Computed values

crystal & symmetry & system & functional & result \\
\hline
Ga₂Co₃Mn & P4/mmm & - & DFT (PBEsol) & a 2.845 Å; lattice constant c 8.414 Å; ρ 9.051 g/cm³; mean nearest-neighbour distance 2.445 Å; average nearest-neighbor distance around Mn (CN = 8) 2.432 Å \\
tin monotelluride (SnTe) & Pnma & Se-on-Te substitution (Se_Te), 12.5% Se & r2SCAN+rVV10 & a 12.13 Å; b-axis lattice constant 4.384 Å; lattice constant c 4.764 Å; mean dopant–neighbour distance over the 3 closest atoms 2.770 Å; relative change in volume per atom -1.776 % \\
Sr8RhAu2 & C2/m & Pt substituting for Au, 1 in 6 & DFT (r2SCAN) & a 13.33 Å; b-axis lattice constant 9.630 Å; lattice constant c 7.353 Å; mean dopant–neighbour distance over the 7 closest atoms 3.162 Å; relative change in volume per atom -0.978 % \\
C15 V₂Ta & Fd3̄m & In-on-Ta substitution (In_Ta), 1 in 8 & DFT (r2SCAN) & a 7.126 Å; mean dopant–neighbour distance over the 16 closest atoms 3.047 Å; relative change in volume per atom 1.030 % \\